Computed values

SevenNet-l3i5 (machine-learned potential) gives a neutral Ta-on-Hf antisite (site 3 of 3) in Hf3Zr2TaN6 [P3m1] (48-atom cell, from the pure elements) a defect formation energy of 1.45 eV.
PBEsol gives a neutral F interstitial in Ga5Al3P5As3 [P1] (32-atom cell, from the pure elements) a defect formation energy of -2.45 eV.
SevenNet-l3i5 (machine-learned potential) predicts that a neutral chlorine-on-palladium antisite defect (Cl_Pd) in orthorhombic K2PdF3Cl [Amm2, no. 38] (28-atom cell, from the pure elements) has a defect formation energy of 1.81 eV.
r2SCAN gives a neutral Ba vacancy (9-fold site) in Ba3Ru2O7 [I4/mmm] (24-atom cell, from the pure elements) a defect formation energy of 5.83 eV.
r²SCAN+SOC gives a neutral indium-on-titanium antisite defect (In_Ti) in tetragonal Ti2Ir2In [P4/mbm, no. 127] (30-atom cell, from the pure elements) (remark: doubtful: it includes the strain energy of another functional's geometry) a defect formation energy of 1.84 eV.
PBEsol gives a neutral C vacancy (site 3 of 4) in Hf5TiC6 [P4/mmm] (48-atom cell, from the pure elements) a defect formation energy of 0.78 eV.
MACE-MPA-0 (machine-learned potential) predicts that the neutral hydrogen interstitial (H_i) in hexagonal AgCu6In [P-6m2, no. 187] (24-atom cell, from the pure elements) has a defect formation energy of 0.19 eV.
SCAN predicts that a neutral gallium-on-arsenic antisite defect (Ga_As) (next to 4 Ga) in tetragonal Ga2BAs3 [I-4m2, no. 119] (54-atom cell, from the pure elements) (remark: doubtful: it includes the strain energy of another functional's geometry) has a defect formation energy of 1.68 eV.
PBEsol predicts that a neutral vacant gallium site (Va_Ga) (5-fold site) in tetragonal Y2AgCu4Ga3 [P-4m2, no. 115] (30-atom cell, from the pure elements) has a defect formation energy of 1.31 eV.
r2SCAN gives a neutral Ge vacancy (next to 1 Si and 3 Sn) in Sn4SiGe3 [Pm] (32-atom cell, from the pure elements) (remark: doubtful: a label or description may not fit the structure that was computed) a defect formation energy of 1.00 eV.
PBEsol gives a neutral vacant tellurium site (Va_Te) (site 2 of 2) in trigonal Cd7HgS6Te2 [P3m1, no. 156] (48-atom cell, from the pure elements) a defect formation energy of 1.30 eV.
r2SCAN gives a neutral vacant hafnium site (Va_Hf) in orthorhombic HfPtPd2 [Cmcm, no. 63] (32-atom cell, from the pure elements) a defect formation energy of 4.81 eV.